Calculated properties

| Formula | Symmetry | Case | Functional | Remark | Result | observed |
|---|---|---|---|---|---|---|
| AuIn8(100) surface | I4/mmm, no. 139 | 9.8 Å thick film | DFT (PBEsol) | - | surface energy 0.44 J m⁻² | - |
| ScHfMo4 | F-43m, no. 216 | neutral molybdenum-on-hafnium antisite defect (Mo_Hf), 24 atoms/cell | DFT (r2SCAN) | - | density of electronic states g(E) within roughly 0.4 eV on either side of the Fermi level 0.659 states/eV per atom | - |
| TiCoNiCu | - | (110) film, about 8 Å thick, with Ag for the outermost Cu | DFT (PBEsol) | - | workfunction 4.72 eV | - |
| MgWRh6 | P4/mmm | neutral C interstitial, 32-atom cell, from the pure elements | MACE-MPA-0 (machine-learned potential) | - | defect formation enthalpy ΔH_f 0.28 eV | - |
| Ga2Al5P5As2 | Cm, no. 8 | neutral aluminum vacancy (V_Al) (site 5 of 5), 28 atoms/cell | hybrid DFT (HSE06) | doubtful | total spin magnetic moment of the cell 0.250 μ_B; largest atomic spin magnetic moment 0.230 μ_B | - |
| Ta5Nb2Co6 | R-3m, no. 166 | - | DFT (PBEsol) | - | bulk modulus 245 GPa | - |
| W2N3 | P63/mmc, no. 194 | sulfur atom occupying a nitrogen lattice site (S_N) (3-fold site), sublattice concentration 1/24 | DFT (LDA) | doubtful: it includes the strain energy of another functional's geometry | energy of substitution -1.52 eV | - |
| ScGe2 | Cmcm, no. 63 | - | PET-OMat-S (machine-learned potential) | - | ΔH_f -0.57 eV per atom | - |
| ScRuNiSi2(100) surface | I-4m2, no. 119 | 11.5 Å thick film | DFT (LDA) | - | density of electronic states g(E) within roughly 0.2 eV on either side of the Fermi level 0.544 states/eV per atom | - |
| Mg3N2 | Ia-3, no. 206 | - | SevenNet-0 (machine-learned potential) | - | ΔH_f -0.79 eV per atom | formation enthalpy -461.1 kJ/mol (298 K) |
| MoPt4 | I4/mmm, no. 139 | - | r2SCAN+SOC | - | density of electronic states g(E) within roughly 0.2 eV on either side of the Fermi level 0.895 states/eV per atom | - |
| FeCo3Ge | Cmcm, no. 63 | - | DFT (PBEsol) | - | bulk modulus 219 GPa | - |
| La2Pt4Ga3Al | P-4m2, no. 115 | neutral platinum vacancy (V_Pt) (site 2 of 3), 30-atom supercell, referenced to the pure elements | PET-MAD-S 1.6 (machine-learned potential) | - | defect formation enthalpy ΔH_f 1.57 eV | - |
| Na2ScO6I | R-3 | (11-20) surface, 11.0 Å film | HISS | - | calculated band gap 3.08 eV | - |
| BaSr4InAl5 | P-6m2, no. 187 | magnesium atom occupying an aluminum lattice site (Mg_Al) (3-fold site), sublattice concentration 1/20 | DFT (PBEsol) | - | density of electronic states g(E) within roughly 0.4 eV on either side of the Fermi level 0.595 states/eV per atom | - |
| Pt2Pd2Ni5 | C2/m, no. 12 | - | DFT (r2SCAN) | - | magnetic moment 0.61 Bohr magnetons per atom | - |